scalar-relativistic LDA gives a neutral Sb atom interacting with a neutral Hf atom in vacuum (energies in the center-of-mass system, classical scattering by the repulsive branch of the lowest state identified) (remark: not checked against measurements) a momentum transfer cross-section σ_mt at a collision energy of 100 eV of 5.54 Å², a momentum transfer cross-section σ_mt at a collision energy of 300 eV of 3.57 Å², a momentum transfer cross-section σ_mt at a collision energy of 1000 eV of 2.04 Å² and a momentum transfer cross-section σ_mt at a collision energy of 3000 eV of 1.15 Å².

unimolecular rate theory on r2SCAN-D4//PBE0-D3(BJ) gives gaseous Al(CH3CH(CH2)CH3)F2 (10 Pa in 100 Pa of N2) (remark: the same calculation in ωB97M-V missed its lab check on main-group rates; faster routes may be missing) a decadic logarithm of the overall unimolecular decomposition rate by single-step reactions, in s⁻¹, at 100 °C of -5.4, a decadic logarithm of the overall unimolecular decomposition rate by single-step reactions, in s⁻¹, at 200 °C of -1.4, a decadic logarithm of the overall unimolecular decomposition rate by single-step reactions, in s⁻¹, at 300 °C of 1.2, a decadic logarithm of the overall unimolecular decomposition rate by single-step reactions, in s⁻¹, at 400 °C of 3.1 and a temperature for a total one-step unimolecular decomposition rate of 0.01 s⁻¹ of 180 °C.

transition-state theory on rev-vdW-DF2//r2SCAN+rVV10 gives trichloro(cyclopentadienyl)hafnium adsorbed on pristine Ru(0001) (1.01 nm² surface unit cell, gas-phase pressure of 10 Pa) (remark: this method missed its lab check on desorption; the adsorbed molecule has a nearly broken bond) a log₁₀ of the equilibrium fractional surface coverage of the undissociated molecule at 250 °C, reactions excluded of 0.0.

PBEsol on r2SCAN+rVV10 geometries gives a free-standing (010) film of 6 cation layers cut from polar orthorhombic (Pca21) HfO2 (polar axis c, with 2 HF taken up on each face per 26 Å² cell) (remark: not checked against measurements) a surface energy per unit area (mean of both faces, relative to the crystal and free HF at 0 K) of -0.8 J m-2, an energy with respect to the bulk monoclinic (P21/c) phase and isolated HF at 0 K of -163.6 meV per cation, an energy of the parent bulk crystal relative to the bulk monoclinic (P21/c) phase of 60.0 meV per cation and an E_ads per HF on the clean slab (negative if exothermic) of -2.244 eV.

HSE06 on r2SCAN geometries gives an O atom (bonded to 1 Ga and 2 Zn; 2.13 Å from the defect) at interstitial H (charge -1; as a hydroxyl; nearest metals Zn at 2.4 Å, Zn at 2.6 Å, In at 2.8 Å, In at 2.8 Å and In at 2.9 Å) in amorphous InGaZnO4 (remark: such values missed their lab check; a learned potential made the glass; it may ionize in a larger cell; metals trap two of the electrons, and in HSE06 such forms are almost never as stable as charge +1) a nuclear quadrupole coupling constant C_Q of ¹⁷O of 5.11 MHz.

r2SCAN gives w-AlN:Gd with Gd at 8.33% of cation sites ((0001) epitaxial film, biaxial strain of +2%, alloy modelled by one Al44Gd4N48 SQS, spatially uniform P reversal passing through hexagonal BN-like layers) (remark: not checked against measurements) a polarization switching barrier of 294.7 meV per formula unit and a ΔE between final and initial polarization states, E_final − E_initial, with dopants kept on their original sites of 0.7 meV per formula unit.

rev-vdW-DF2//r2SCAN+rVV10 predicts that tetrakis(dimethylamido)hafnium adsorbed on a full inhibitor layer of 1,2,4-triazole (bound by triazole → C2H3N3*; 2.7 per nm²), less one molecule per cell, on pristine W(110) (A = 1.48 nm² per cell) (remark: not checked against measurements) has an adsorption energy of the intact molecule, negative when bound of -1.65 eV.

CCSD(T)//PBE0-D3(BJ) predicts that the gas-phase reaction GeCl4(NH3) → GeCl4 + NH3 (remark: not checked against measurements) has a BDE at 298 K of 9.4 kJ mol⁻¹.

HSE06 predicts that YAu2Si2 (I4/mmm) (structure optimized with r2SCAN) has a ballistic conductance per unit area across the (001) plane of 0.410 ×10¹⁵ S/m², a ballistic conductance per unit area across the (100) plane of 0.406 ×10¹⁵ S/m², a ballistic conductance per unit area across the (110) plane of 0.396 ×10¹⁵ S/m², a ballistic conductance per unit area across the (101) plane of 0.416 ×10¹⁵ S/m² and a ballistic conductance per unit area across the (111) plane of 0.404 ×10¹⁵ S/m².

r2SCAN+rVV10 gives the reaction MoCl5 → MoCl4* + Cl* at a full inhibitor layer of (dimethylamino)trimethylsilane (bound by SiMe3(NMe2) + H* → SiC3H9* + C2H7N; 3.4 per nm²) on amorphous TiO2 with 4.1 OH per nm² (1.46 nm² cell) (remark: not checked against measurements; from a constrained structure, not a true saddle; one patch of a glass that a learned potential made; the top may be a constrained point on the way into the layer) a transition-state energy relative to the separated reactants of 0.06 eV and a shift of the transition-state energy by the inhibitor, inhibited less uninhibited surface, each at its best site of 1.47 eV.

ωB97X-D3(BJ) gives the gas-phase formation of WO(C2H5)Cl3 and Zn(C2H5)Cl from WOCl4 and Zn(C2H5)2 via ligand exchange a 298 K reaction entropy at 1 bar of -0.4 J/(mol K) and a ΔZPVE from reactants to products of 3.7 kJ mol⁻¹.

ωB97X-D3(BJ) predicts that gaseous Co(PF3)3⁻ (singlet, anion of: tris(trifluorophosphine)cobalt) has a Co Hirshfeld charge of -0.28 e and a Hirshfeld charge on each trifluorophosphine ligand of -0.24 e.